| compound | system | method | remark | shift of the metal/oxide barrier for electrons (positive toward higher effective work function) [eV] |
|---|---|---|---|---|
| C on O's site in a stack of amorphous Al2O3 between Mo(110) electrodes | in the electrode's outer plane at interface 1, at a site bonded to 1 Al + 3 Mo, 8.9×10¹³ per cm² | LAK | one site in one model; the defect moves or rebonds away from this site; another form of the defect shifts it differently; only its sign was checked against measurements | 0.04 |